Simulation summary

Task: estimate the one-shot HSE06 on r2SCAN+rVV10 orbitals and geometries result for a slab model of the orthorhombic Pca21 ZrO₂ (001) surface (free-standing, 8 cation layers) (2 adsorbed H₂O per face in a 27 Å² cell, negative face given 1 H⁺ taken from the positive face, polar direction c) (remark: not checked against measurements; rough, as the bare film leaves this phase).
Answer: energy change from the bare film (per cell, taking up H2O, negative if favorable) -4.768 eV